Calculated properties

compound; space group; case; theory; remark; result
bare a-HfO2; -; "surface O atom (bonded to H and 2 Hf; 0.4 Å below the adsorbate-free surface's top heavy atom) beside reacted HF (split into F (on Hf) and H (on O)), coverage 0.84 × 10¹⁴ cm⁻²"; r²SCAN ΔSCF on r²SCAN+rVV10 geometries; "its lab check passed, but had no case like this; one small patch, and a learned potential made the glass; other products may be lower"; "O 1s binding energy (referenced to the vacuum level of the adsorbate-free surface, calibrated to one measured line) 537.31 eV; O 1s CLS relative to the substrate component 1.70 eV; O 1s CLS in the initial-state approximation, relative to the substrate peak 0.55 eV; ΔBE_final(O 1s) vs. substrate peak 1.15 eV"
the gas-phase protolysis WH2Cp2 + PH3 → WH2(PH2)Cp + CpH; -; -; PW6B95-D3(BJ)//ωB97X-D3(BJ); the same calculation in ωB97M-V missed its lab check on activation energies; 298 K enthalpy of the transition structure for elementary step 2 of 2 on the singlet PES relative to infinitely separated reactants 187.0 kJ/mol
amorphous In-Ga-Zn oxide (In:Ga:Zn = 2:3:1); -; O atom (bonded to 3 In and 1 Zn at 2.03 to 2.34 Å), defect-free, quenched sample 7; LAK on r²SCAN geometries; "such values missed their lab check; a learned potential made the glass"; ¹⁷O quadrupole coupling constant (C_Q) 2.91 MHz
4H-SiC; P63mc; Cl on C's site next to Sc on Si's site, 4H polytype, charge -1, spin 1/2, on the hexagonal site of C and the quasi-cubic site of Si, about C1 symmetry, nucleus: C with 4 Si at 1.86 to 1.90 Å, 4.37 Å from the atom with the most spin; HSE06 hybrid DFT; -; "isotropic ¹³C hyperfine coupling constant 29.3 MHz; dipolar part of the ¹³C hyperfine interaction, (A∥ − A_iso)/2 0.93 MHz; N↑ − N↓ in the atom's Voronoi cell 0.013 electrons; s-orbital spin population in the atom's PAW sphere 0.004 electrons; p-projected spin magnetization within the atom's PAW sphere 0.004 electrons"
tetragonal (P42/nmc) ZrO2 with Al on 6.25% of the cation sites and compensating vacancies on 1.56% of the O sites, with the dopants filling adjacent cation planes in turn, normal to the polar phase's c axis; -; stress-free, Zr30Al2O63 cell; r²SCAN+rVV10; -; "Al effective coordination number 4.0; average bond length of Al 1.813 Å; Zr effective coordination number 6.5; average bond length of Zr 2.146 Å; O effective coordination number 3.1; average bond length of O 2.118 Å"
reaction Al(CH3)2Cl* → Al(CH3)Cl* + CH3* on Al/Sc-terminated Al3Sc(111) precovered with 2.5 (MeCp) per nm²; -; simulation cell of 2.03 nm² in the surface plane; RPBE//rev-vdW-DF2; "the surface itself rearranges; the layer rearranges into a higher form than its reference, and a lower one may exist; may include a further rebuilding of the surface; any barrier to entering the layer is left out"; ETS − E(gas-phase reactant) 1.30 eV
α-In2Se3-prototype monolayer AlInS2Se (top to bottom S-In-Se-Al-S); -; relaxed from a polar start, tetrahedral metal below and octahedral metal above; r2SCAN meta-GGA; "not checked against measurements; another form is lower than the polar one"; "lattice const. 3.797 Å; geometric thickness (between the outermost planes of atomic centers) 6.22 Å; vertical position of the middle anion relative to the mean of the two metal heights (positive up) 0.249 Å; 2D electric polarization along the upward surface normal -16.54 pC/m; vacuum-to-vacuum electrostatic potential step (top minus bottom) -1.868 V"
zinc-blende ZnTe; -; substitutional Sn impurity at the Zn site, neutral charge state, relaxed off-site Sn, interstitial-vacancy-like configuration; DFT (PBEsol); -; "Sn self-force constant along the softest principal axis 3.2 eV/Å²; on-site IFC of Sn (intermediate axis) 6.8 eV/Å²; on-site spring constant k_max of tin in the direction of greatest stiffness 6.8 eV/Å²"
clean (111) surface of Ir; -; "reaction Et* → CH2=CH2* + H* (ligand's decomposition on a metal; following C2H6 → Et* + H), 1.02 nm² slab cell"; r²SCAN+rVV10; -; "ZPE contribution to the activation energy -0.13 eV; ZPE(final state) − ZPE(initial state) -0.09 eV"
reaction MoO2(acac)2* → MoO2(acac)* + acac* on Mo(110) precovered with 4.6 H per nm²; -; 1.75 nm² cell, acac: acetylacetonate; harmonic transition-state theory on r²SCAN+rVV10//rev-vdW-DF2; "the same calculation in rev-vdW-DF2 missed its lab check on clean surfaces' barriers; the barrier may be too high, as the path starts above the reactants' lowest state; only an estimate, as no saddle converged; may be too fast, as any rise to the separated fragments isn't counted; further bonds break past the saddle"; log10(reaction probability per collision from the gas) at 300 °C, site blocking by the layer ignored 0.0
Ru(C2H5)Cp(CO)2 adsorbed on Ru(10-11); -; -; rev-vdW-DF2; some starts fell apart, so it may be short-lived; C-H bond length of the adsorbed species 1.15 Å
c-BN; -; pair made of a B vacancy and a substitutional O impurity at the N site, charge 0, spin 1, about C3v symmetry, nucleus: B with 4 N at 1.52 to 1.58 Å, 1.52 Å from the atom with the most spin, mean of 6 alike; r²SCAN on HSE06 geometries; in a test radical the isotropic part was over 25% off the all-electron value; "isotropic hyperfine parameter a for ¹¹B -8.55 MHz; b(¹¹B) (A∥ = a + 2b) 1.37 MHz"
interstitial-type O defect near the boundary of non-crystalline HfO2 on non-crystalline SiO2; -; d = 3.4 Å from interface 2 into a-HfO2, bonding: 2 O (q = +2), 4 Hf (q = -2); HSE06 hybrid DFT; "one site in one model; a metastable level; includes a wider rearrangement of the stack; the defect moves or rebonds away from this site; this method missed its lab check"; "-1/-2 trap level above the valence band edge of amorphous HfO2 1.60 eV; depth of the (-1/-2) defect level below the conduction band edge of amorphous HfO2 3.96 eV; -1/-2 trap level above the valence band edge of amorphous SiO2 2.12 eV; depth of the (-1/-2) defect level below the conduction band edge of amorphous SiO2 5.35 eV"
Se-substituted polar orthorhombic HfO2 (Pca2_1) with Se on 1.56% of the anion sites; -; stress-free Hf32O63Se supercell, uniform polarization switching with interchange of the polar and nonpolar layers; r2SCAN meta-GGA; "the same calculation in r2SCAN+rVV10 missed its lab check; real films switch at far lower fields"; "theoretical intrinsic coercivity from the steepest slope of the polarization-reversal path, forward 15.5 MV/cm; backward intrinsic coercive field (maximum-slope estimate from the switching path) 16.6 MV/cm"
cubic Rh; Fm-3m; random distribution of S on the Rh sublattice, 2.9 defects per 100 lattice sites; DFT (PBEsol); not fully relaxed; "theoretical density 12.4 g/cm^3; relative volume difference from the pristine crystal with the same number of sites (uncertain by 0.5 percentage points or more) 0.4 %"
non-crystalline In-Ga oxide of metal composition In:Ga = 1:5; -; "O atom (bonded to 3 Ga; 3.29 Å from the defect) at interstitial H (charge +1; as a hydroxyl; nearest metals Ga at 2.5 Å, Ga at 2.6 Å, In at 2.8 Å, Ga at 2.8 Å and In at 2.9 Å)"; HSE06 on r²SCAN geometries; "such values missed their lab check; a learned potential made the glass"; ¹⁷O quadrupole coupling constant (C_Q) 5.67 MHz
(110) face of bare tantalum; -; ordered monolayer of the carboxylic acid C7H5F9O2 (R-COOH → RCOO* + ½ H2, R = 1H,1H,2H,2H-perfluorohexyl), surface density 2.61 molecules per nm², 1 in each cell; rev-vdW-DF2; "this kind of calculation missed its lab check; such tilts were far too large; a carboxylate has bent over, and binds through its carbon too"; chain tilt θt away from the perpendicular to the surface 59 °
non-crystalline Ga-Zn oxide of metal composition Ga:Zn = 2:1; -; "O atom (bonded to 2 Ga and 1 Zn; 3.56 Å from the defect) at an O vacancy holding two H (charge 0; as two H on metals; the missing O was bonded to 2 Ga and 2 Zn; nearest metals Zn at 1.7 Å, Ga at 2.0 Å, Ga at 2.2 Å, Zn at 2.4 Å and Zn at 3.5 Å)"; r2SCAN meta-GGA; "such values missed their lab check; a learned potential made the glass"; "¹⁷O quadrupole coupling constant (C_Q) 5.60 MHz; quadrupolar asymmetry 0.59"
bare GaN(10-10) surface; -; ordered monolayer of the carboxylic acid C12H22O2 (R-COOH → RCOO* + H*, R = undec-10-enyl, H* on a surface anion), surface density 3.04 molecules per nm², 1 in each cell; BEEF-vdW on rev-vdW-DF2 geometries; not checked against measurements; reaction energy per molecule relative to the uncoated surface and gas-phase molecules (negative = favorable) -3.85 eV
bare Cu(110); -; Cl atom (bonded to 2 Cu of the surface) of the adsorbed product of the step MoO2Cl2 → MoO2Cl* + Cl*, coverage 0.93 per nm²; RPBE ΔSCF on r²SCAN+rVV10 geometries; "its lab check passed, but had no case like this; not fully relaxed in its magnetic state; the product may have lower forms"; Cl 2p3/2 binding energy (referenced to the Fermi level, calibrated to one measured line) 198.12 eV
interstitial-type O defect near the boundary of non-crystalline ZrO2 on non-crystalline SiO2; -; 0.4 Å inward from interface 1 in amorphous ZrO2, bonded to 1 O + 1 Zr at q = +2 and to 1 Si + 1 Zr at q = -2; TASK; "one site in one model; a metastable level in HSE06; the glass itself may hold the carrier; includes a wider rearrangement of the stack; not converged with the cell's size; the same calculation in HSE06 missed its lab check"; "+1/-2 trap level above the valence band edge of amorphous ZrO2 0.74 eV; 0/-1 trap level above the valence band edge of amorphous ZrO2 0.83 eV; -1/-2 trap level above the valence band edge of amorphous ZrO2 0.50 eV"
near-interface Si dangling bond (3 × N back bonds) with NH2 added, Si3N4 on polar Al0.25Ga0.75N faces; -; amorphous Si3N4 on Al0.25Ga0.75N(000-1) (N face), interface no. 2, 1.0 Å from the interface into the Si3N4; HISS; "one site in one model; shallow levels aren't counted; a lower structure may be missing"; q (E_VBM ≤ EF ≤ E_CBM, Al0.25Ga0.75N) 0.00 e
reaction of the SiGe model cluster SiH2(OH)-GeH3 with HF2⁻ and NH4⁺ in water that breaks the Si–Ge bond; -; 3 more waters included explicitly, 1 mol dm⁻³ etchant with its components already associated, proceeds associatively; LC-ωPBE-D3(BJ)/SMD//B3LYP-D4; this method missed its lab check; relative Gibbs energy of the post-reaction complex (25 °C, separated reactants as zero) -82.8 kJ/mol
In-Ga-Zn oxide (amorphous, 1:3:2 metal atomic ratio); -; "Zn atom (bonded to 4 O; 2.36 Å from the defect) at an O vacancy with one H 3.8 Å away (charge -1; as H on metal; the missing O was bonded to 3 Ga; the metals nearest to the vacant site are Ga at 1.4 Å, In at 2.1 Å, Zn at 2.4 Å, Ga at 3.3 Å and Ga at 3.4 Å)"; r2SCAN meta-GGA; "not checked against measurements; a learned potential made the glass; metals trap two of the electrons, and in HSE06 such forms are almost never as stable as charge +1; without the cell's charged background, about 0.2 eV higher per unit of positive charge; with the core hole its sign may differ"; "initial-state Zn 1s core-level binding energy shift relative to the Zn average in the defect-free film 0.12 eV; initial-state contribution to the Zn 1s binding energy shift, referenced to the same atom with no defect present 0.07 eV"